Computed values

bilayer of WSiGeN4 (N-Si-N-W-N-Ge-N from the bottom) on WSiGeN4 (N-Ge-N-W-N-Si-N from the bottom) with its upper layer shifted 5/12 of the cell's long diagonal from AbBcBbA AcCbCcA stacking, sites lettered from the bottom, anions in capitals, AbBcBbA BaAcAaB is at 1/3 by r²SCAN+rVV10 (remark: not checked against measurements) => energy above the AbBcBbA BaAcAaB stacking 17.52 meV per unit cell, interlayer distance between facing atomic planes 2.944 Å